Calculations on the gas-phase reaction AuMe(CNMe) → AuMe + CNMe (CNMe: methyl isocyanide) with a collision-limit estimate on ωB97M(2)//PBE0-D3(BJ) (remark: not checked against measurements) yield an upper limit of log10 k∞ (k∞ in s⁻¹) at 200 °C of -2.2, an upper limit of log10 k∞ (k∞ in s⁻¹) at 300 °C of 1.2 and an upper limit of log10 k∞ (k∞ in s⁻¹) at 400 °C of 3.6.